DFT results

formula & symmetry & functional & highest polar longitudinal optical phonon frequency [cm⁻¹] \\
\hline
Hf2TiNi4Sb4 & I-42m & DFT (r2SCAN) & 272 \\
LaB$_{2}$O$_{4}$Cl & P$\bar{1}$ & DFT (r2SCAN) & 1565 \\